a learned potential, on a structure that it relaxed and DFT didn't run on MnHf₃N₄ [Pm3̄m], partner: MgO(001) finished: Wad on MgO(001) (MLIP energies and relaxed geometry, no DFT relaxation) = 2.12 J m⁻²